Computed values

Calculations on Na3As-type Rb3Sb (-4.5% uniaxial deformation along [1-100], cell otherwise fixed) with revPBE+D3 yield a lowest zone-center optical phonon frequency (negative if imaginary) of 31.28 cm-1.